## AlCl3 adsorbed on a free monolayer of MoS2, with one top S in 16 missing, coverage 0.72 per nm², intact
r²SCAN+rVV10 results
remark: not checked against measurements; counts from the monomer, though the vapour can be largely dimers
adsorption energy, defined as E(adsorbate/surface) − E(surface) − E(free adsorbate): -0.86 eV

## Cl2 adsorbed on fluorinated β-Ga2O3(010), with 2.9 terminal F and 8.7 bridging F per nm², coverage 0.73 per nm², intact
rev-vdW-DF2//r²SCAN+rVV10 results
remark: not checked against measurements; the surface is metastable, as it has a lower form
adsorption energy, defined as E(adsorbate/surface) − E(surface) − E(free adsorbate): -0.53 eV

## C2H4 on the (111) surface of iridium precovered with 3.9 iodine atoms per nm², A = 1.03 nm²
r²SCAN+rVV10//rev-vdW-DF2 results
remark: the same calculation in rev-vdW-DF2 missed its lab check on clean surfaces
energy of adsorption (negative = exothermic): -1.44 eV
adsorption energy relative to that on the clean surface (positive = destabilized): 0.16 eV

## NH2 adsorbed on the clean β-Si3N4(0001) surface, associative (non-dissociative) adsorption at 0.67 nm⁻²
HSE06-D3//r²SCAN+rVV10 results
remark: not checked against measurements; the surface is metastable, as it has a lower form
adsorption energy, defined as E(adsorbate/surface) − E(surface) − E(free adsorbate): -3.39 eV

## trimethylaluminium adsorbed on the Ge(110) surface with each topmost Ge bonded to a single H, associative (non-dissociative) adsorption at 0.74 nm⁻²
ωB97M-V//r²SCAN+rVV10 results
remark: not checked against measurements; counts from the monomer, though the vapour can be largely dimers
adsorption energy, defined as E(adsorbate/surface) − E(surface) − E(free adsorbate): -0.50 eV

## WF6 on an amorphous SiO2 film surface with [OH] = 4.1 nm⁻², associative (non-dissociative) adsorption at 0.69 nm⁻²
HSE06-D3//r²SCAN+rVV10 results
remark: the same calculation in r2SCAN+rVV10 missed its lab check; one small patch, and a learned potential made the glass; the surface is metastable, as it has a lower form; at best metastable, as a reacted form is lower in r2SCAN+rVV10
adsorption energy, defined as E(adsorbate/surface) − E(surface) − E(free adsorbate): -0.64 eV

## Ir(CH2CHCH2)3 adsorbed on Al/Ir-terminated IrAl(110)
RPBE//rev-vdW-DF2 results
remark: the same calculation in rev-vdW-DF2 missed its lab check
energy of adsorption (negative = exothermic): 0.46 eV
formation energy, ΔE_form, using solid Ir, CH4 gas and H2 gas as references: 12.22 eV

## pyridine adsorbed on bare bixbyite Y2O3(111), associative (non-dissociative) adsorption at 0.52 nm⁻²
HSE06-D3//r²SCAN+rVV10 results
adsorption energy, defined as E(adsorbate/surface) − E(surface) − E(free adsorbate): -1.46 eV

## atomic F adsorbed on fluorinated monoclinic ZrO2(001), with 7.5 bridging F per nm², 0.93/nm² coverage
HSE06-D3//r²SCAN+rVV10 results
remark: not checked against measurements
adsorption energy, defined as E(adsorbate/surface) − E(surface) − E(free adsorbate): -1.89 eV
E(adsorbate/surface) − E(surface) − ½E(F2): -1.11 eV

## PH3 adsorbate on hydroxylated hexagonal wurtzite ZnO(10-10) with surface densities of 3.0 nm⁻² terminal OH, 3.0 nm⁻² bridging OH and 3.0 nm⁻² H2O, associative (non-dissociative) adsorption at 0.75 nm⁻²
HSE06-D3//r²SCAN+rVV10 results
remark: not checked against measurements
adsorption energy, defined as E(adsorbate/surface) − E(surface) − E(free adsorbate): -0.36 eV

## Ir(acac)3 adsorbed on hydroxylated α-Al2O3(0001), with 15.3 bridging OH per nm², coverage 0.73 per nm², intact
r²SCAN+rVV10 results
remark: not checked against measurements
adsorption energy, defined as E(adsorbate/surface) − E(surface) − E(free adsorbate): -0.89 eV

## HNMe2 adsorbed on bare AlN(10-10), associative (non-dissociative) adsorption at 1.08 nm⁻²
HSE06-D3//r²SCAN+rVV10 results
remark: not checked against measurements
adsorption energy, defined as E(adsorbate/surface) − E(surface) − E(free adsorbate): -2.33 eV

## atomic O adsorbed on 4H-SiC(000-1), with one H on each top C atom, 1.02/nm² coverage
HSE06-D3//r²SCAN+rVV10 results
remark: not checked against measurements; at best metastable, as a reacted form is lower in r2SCAN+rVV10; a bond of the surface opens
adsorption energy, defined as E(adsorbate/surface) − E(surface) − E(free adsorbate): -3.36 eV
E(adsorbate/surface) − E(surface) − ½E(O2): -0.65 eV

## MoOCl4 adsorbed on the fluorinated m-HfO2(-111) surface with a surface F density of 18.3 nm⁻², associative (non-dissociative) adsorption at 0.76 nm⁻²
RPA+rSE@PBEsol//r²SCAN+rVV10 results
remark: not checked against measurements; the surface is metastable, as it has a lower form
adsorption energy, defined as E(adsorbate/surface) − E(surface) − E(free adsorbate): -0.76 eV

## SiH(NMe2)3 adsorbed on hydroxylated anatase TiO2(001), with 4.7 terminal OH per nm², associative (non-dissociative) adsorption at 0.78 nm⁻²
HSE06-D3//r²SCAN+rVV10 results
remark: not checked against measurements; the real surface's reconstruction is left out; at best metastable, as a reacted form is lower in r2SCAN+rVV10
adsorption energy, defined as E(adsorbate/surface) − E(surface) − E(free adsorbate): -1.10 eV

## adsorbed HF on tetragonal MoSi2(112) (Si termination, 14.5 F/nm² preadsorbed), A = 1.24 nm²
optB88-vdW//rev-vdW-DF2 results
remark: the same calculation in rev-vdW-DF2 missed its lab check on clean surfaces; the surface itself rearranges; an adsorbed state may be short-lived; the layer has a lower arrangement that the search missed; may include a further rebuilding of the surface
energy of adsorption (negative = exothermic): -0.34 eV
adsorption energy relative to that on the clean surface (positive = destabilized): -0.05 eV

## Hf(OEt)4 adsorbed on bare Mo(110), coverage 0.65 per nm², intact
vdW-DF2 results
remark: the same calculation in r2SCAN+rVV10 missed its lab check; counts from the monomer, though the vapour can be largely dimers
adsorption energy, defined as E(adsorbate/surface) − E(surface) − E(free adsorbate): -2.26 eV

## SiH2Cl2 on the bare (111) surface of bixbyite In2O3, associative (non-dissociative) adsorption at 0.56 nm⁻²
r²SCAN+rVV10 results
remark: not checked against measurements; at best metastable, as a reacted form is lower in r2SCAN+rVV10
adsorption energy, defined as E(adsorbate/surface) − E(surface) − E(free adsorbate): -0.99 eV

## SiH2Cl2 adsorbate on Rh(211)
optB88-vdW//rev-vdW-DF2 results
remark: the same calculation in rev-vdW-DF2 missed its lab check
energy of adsorption (negative = exothermic): -0.92 eV
formation energy relative to HCl(g), SiH4(g) and H2(g): -2.57 eV

## SiH3(NiPr2) on mono-Cl-terminated Si(100)-(2×1), both dimer atoms carrying one Cl each, associative (non-dissociative) adsorption at 0.85 nm⁻²
ωB97M-V//r²SCAN+rVV10 results
remark: not checked against measurements
adsorption energy, defined as E(adsorbate/surface) − E(surface) − E(free adsorbate): -0.49 eV

## Si2H6 adsorbed on Si-terminated C54 TiSi2(111) with 8.8 × 10¹⁴ atoms/cm² of predeposited Si, A = 1.36 nm²
optB88-vdW//rev-vdW-DF2 results
remark: the same calculation in rev-vdW-DF2 missed its lab check on clean surfaces
energy of adsorption (negative = exothermic): -0.45 eV

## SiH3OC(CH3)(CHC(CH3)(O)) adsorbate on Cu(111)
rev-vdW-DF2 results
remark: this method missed its lab check; a lower, chelated state may have been missed; some starts fell apart, so it may be short-lived
energy of adsorption (negative = exothermic): -0.69 eV
formation energy (gas-phase reference states: CH4, H2O, SiH4, H2): 4.45 eV

## CH3CH2CH3 adsorbed on Al/Rh-terminated RhAl(110)
RPBE//rev-vdW-DF2 results
remark: the same calculation in rev-vdW-DF2 missed its lab check
energy of adsorption (negative = exothermic): 0.19 eV
formation energy relative to CH4(g) and H2(g): 1.79 eV

## atomic I adsorbed on Al/Ni-terminated NiAl(110)
rev-vdW-DF2 results
remark: this method missed its lab check
energy of adsorption (negative = exothermic): -2.74 eV
formation energy relative to HI(g) and H2(g): -1.61 eV